DFT results

With HSE06, we obtain for LiSrB$_3$S$_6$ in Cc, monoclinic a theoretical direct band gap of 3.95 eV and a theoretical band gap with SOC of 3.87 eV.

With r2SCANh, we obtain for rock-salt magnesium selenide in Fm-3m, cubic a theoretical direct band gap of 3.97 eV, a theoretical band gap with SOC of 2.86 eV, a density ρ of 4.20 g/cm³ and an energy relative to competing phases of 11 meV atom⁻¹. Experiment gives it a density of 4.2 g/cm³ (rock salt). Experiment gives MgSe (zinc blende, F-43m) a band gap of 4.05 eV (300 K). Experiment gives MgSe (zincblende, F-43m) a band gap of 4.0 eV.

Calculations on Tl$_2$SnTe$_3$ in Pnma, orthorhombic with HSE06 yield a theoretical direct band gap of 1.12 eV and a theoretical band gap with SOC of 0.66 eV.

With HSE06, we obtain for La$_2$Zn$_2$O$_5$ in Pnma, orthorhombic a theoretical direct band gap of 3.40 eV and a theoretical band gap with SOC of 3.40 eV.